DFT results

PBEsol+D3 predicts that Ba2N6BrCl (space group Pm) (remark: doubtful: it includes the strain energy of another functional's geometry) has a ΔH_mix relative to BaN₃Cl (P21/m) and BaN₃Br (P21/m) of 4.022 meV atom⁻¹.